{"compound": "Eu₂PBr", "space_group": "R-3m", "system": "(10-10) slab, 4.9 Å film", "method": "PET-OMat-S (machine-learned potential)", "surface energy [J/m²]": 0.60}
{"compound": "BeGeN₂", "space_group": "Pna2₁", "system": "(010) slab, 11.8 Å film", "method": "r2SCAN+rVV10", "ionization energy [eV]": 6.29}
{"compound": "RhAsTe", "system": "(001) film, about 12 Å thick, with P for the outermost As", "method": "HISS", "calculated band gap [eV]": 0.71}
{"compound": "Au2Zn3", "space_group": "Fdd2", "system": "(100) surface, 9.2 Å film", "method": "DFT-PBEsol", "density of states within about 0.2 eV of the Fermi level [states/eV per atom]": 0.310}
{"compound": "Cs3Ag3P2", "space_group": "R-3m", "method": "DFT (LDA)", "calculated band gap [eV]": 1.38}
{"compound": "BaCaGe", "space_group": "Pnma", "system": "(100) slab, 8.5 Å film", "method": "DFT-r2SCAN", "mean distance to the nearest neighbour [Å]": 3.084, "distance between the film's outermost nuclei [Å]": 7.438, "shortest distance between two atoms [Å]": 2.893}
{"compound": "RhNiAl2", "space_group": "P4/mmm", "method": "DFT-HSE06", "density of states within about 0.4 eV of the Fermi level [states/eV per atom]": 0.351}
{"compound": "NiSnSb", "space_group": "Pmn21", "system": "Pd substituting for Ni, 1 in 8", "method": "r2SCAN+SOC", "density of states within about 0.4 eV of the Fermi level [states/eV per atom]": 0.338}
{"compound": "V₂AgO₆", "space_group": "P-1", "system": "neutral vanadium antisite on the Ag site, 36-atom cell, from the pure elements", "method": "MS1", "remark": "doubtful: it includes the strain energy of another functional's geometry", "formation energy [eV]": -6.13}
{"compound": "WNiAl₂", "space_group": "Fm-3m", "system": "substitutional Mn on the Ni site (Mn_Ni), 25% Mn", "method": "SCAN+rVV10", "density of states within about 0.4 eV of the Fermi level [states/eV per atom]": 0.691, "spin polarisation near the Fermi level [%]": -4.74, "largest spin moment on one atom [μB]": 3.206}
{"compound": "MoAl", "space_group": "Fd-3m", "system": "(110) slab, 6.5 Å film", "method": "DFT-HSE06", "remark": "doubtful: it includes the strain energy of another functional's geometry", "surface energy [J/m²]": 2.31}
{"compound": "Ca2MgSi2O7", "space_group": "P-421m", "system": "Au substituting for Mg, 1 in 4", "method": "DFT-HSE06", "lattice constant a [Å]": 7.907, "lattice constant c [Å]": 5.020, "mean distance from the doped site to its 4 nearest neighbours [Å]": 2.174, "change in volume per atom [%]": 2.139}
{"compound": "In₄BiTe₃", "space_group": "I4/mmm", "system": "substitutional I on the Te site (I_Te) (site 1 of 2), 1 in 12", "method": "DFT-PBEsol", "density of states within about 0.4 eV of the Fermi level [states/eV per atom]": 0.382}
{"compound": "LaCu₆Si₂", "space_group": "P4/mmm", "method": "OFR2", "density of states within about 0.4 eV of the Fermi level [states/eV per atom]": 0.366}
{"compound": "TiRuFeAl", "space_group": "F-43m", "system": "substitutional Os on the Ru site (Os_Ru), 1 in 8", "method": "vdW-DF-cx", "density of states within about 0.4 eV of the Fermi level [states/eV per atom]": 0.958, "spin polarisation near the Fermi level [%]": -39.54, "net spin moment of the cell [μB]": 6.128, "largest spin moment on one atom [μB]": 0.867}
{"compound": "titanium diselenide", "space_group": "P6₃/mmc", "system": "sheet, 3 layers", "method": "HSE12s", "density of states within about 0.2 eV of the Fermi level [states/eV per atom]": 0.124}
{"compound": "ordered Al₀.₅In₀.₅N", "space_group": "Cmmm", "method": "DFT-r2SCAN", "mean distance from In to its 4 nearest neighbours [Å]": 2.153}
{"compound": "BaScAuSe₃", "space_group": "P2₁/m", "system": "neutral missing Ba atom (V_Ba), 24-atom cell, from the pure elements", "method": "r2SCAN+SOC", "remark": "doubtful: it includes the strain energy of another functional's geometry", "formation energy [eV]": 5.12}
{"compound": "GeSb₂SeTe₃", "space_group": "Pm", "system": "substitutional I on the Se site (I_Se) (3-fold site), 1 in 4", "method": "DFT-r2SCAN", "remark": "doubtful: it includes the strain energy of another functional's geometry", "substitution energy [eV]": 0.21}
{"compound": "MnCo5Ga2", "space_group": "I4/mmm", "method": "DFT-PBEsol", "remark": "without LO-TO splitting", "highest zone-center phonon [cm⁻¹]": 285}
{"compound": "americium(III) chloride", "space_group": "P6₃/m", "system": "(10-10) slab, 12.7 Å film", "method": "DFT-r2SCAN", "largest spin moment on one atom [μB]": 6.029}
{"compound": "CdBi₂PbO₆", "space_group": "R3", "system": "substitutional N on the O site (N_O) (site 1 of 2), 1 in 24", "method": "DFT-HSE06", "remark": "doubtful: the cells may differ in a second way, such as a distortion that only some of them made, so their differences needn't come from the stated change", "lattice constant c [Å]": 15.25, "change in volume per atom [%]": 1.494}
{"compound": "Ta₄WRu", "system": "(110) film, about 9 Å thick, with Co for the outermost Ru", "method": "DFT-HSE06", "calculated band gap [eV]": 0.00}
{"compound": "SrMgSe₂", "space_group": "R-3m", "system": "(10-10) slab, 9.5 Å film", "method": "HISS", "remark": "doubtful: the cells may differ in a second way, such as a distortion that only some of them made, so their differences needn't come from the stated change", "ionization energy [eV]": 5.14}
{"compound": "TiRuIr₂O₈", "space_group": "Imm2", "method": "r2SCAN+D3(BJ)", "density of states within about 0.4 eV of the Fermi level [states/eV per atom]": 0.448, "energy of mixing from RuIrO4 and TiIrO4 in the I41md structure [meV/atom]": 18.25}
{"compound": "hexagonal Mn₃Ga", "system": "substitutional Zr on the Mn site (Zr_Mn), 1 in 18", "method": "DFT-PBEsol", "remark": "not the ground state", "substitution energy [eV]": 0.04}
{"compound": "Zn3V2O8", "space_group": "Cmce", "system": "As substituting for Zn (site 1 of 2), 1 in 6", "method": "TASK", "net spin moment of the cell [μB]": 1, "largest spin moment on one atom [μB]": 1.061}
{"compound": "LaAuAsH", "space_group": "P3m1", "method": "PET-OMat-S (machine-learned potential)", "formation energy [eV per atom]": -0.81}
{"compound": "Hg₂SiTe₄", "space_group": "I-42m", "system": "neutral missing Hg atom (V_Hg), 35-atom cell", "method": "DFT-r2SCAN", "mean outward shift of the defect site's first shell of neighbours [Å]": -0.414, "largest shift of a host atom [Å]": 0.492}
{"compound": "Li₃SrTa₄O₁₂", "space_group": "Im-3", "system": "substitutional Cu on the Li site (Cu_Li), 1 in 6", "method": "DFT-r2SCAN", "lattice constant a [Å]": 7.656, "mean distance from the doped site to its 4 nearest neighbours [Å]": 2.135, "change in volume per atom [%]": 0.271}
{"compound": "MgBi₂O₆", "space_group": "P4₂/mnm", "system": "substitutional Ga on the Mg site (Ga_Mg), 1 in 4", "method": "DFT-PBEsol", "substitution energy [eV]": 0.93}
{"compound": "LaAuIn", "space_group": "Pnma", "method": "r2SCAN+SOC", "density of states within about 0.4 eV of the Fermi level [states/eV per atom]": 0.642}